According to PBEsol, TaZnAl$_2$ in I-4m2, tetragonal has an elastic modulus C$_{13}$ of 70.00 GPa, an elastic modulus C$_{33}$ of 245.7 GPa, an elastic modulus C$_{44}$ of 101.6 GPa, a Poisson's ratio from the Hill-averaged bulk and shear moduli of 0.233, a polycrystalline longitudinal sound velocity of 5.597 km s⁻¹ and a polycrystalline transverse sound velocity of 3.304 km s⁻¹.